Calculated properties

monoclinic N3WY (C2/c), O dopant on a N site, site 8f at 0.13 0.24 0.15, in the growth that favours it most | r2SCAN with HSE06 band edges (remark: further charges may be stable) | formation energy at the VBM for charge state +1: -1.44 eV | formation energy at the VBM for charge state 0: 1.30 eV
monoclinic AuO3Sb (C2/m), Sb on the Au site, in equilibrium with the phases into which the crystal would decompose | r2SCAN with HSE06 band edges (remark: further charges may be stable; The perfect crystal gains by a distortion that a defect or a carrier set off in another calculation, so it is probably unstable at 0 K, and these numbers are for the undistorted form) | formation energy at the VBM for charge state +2: 3.40 eV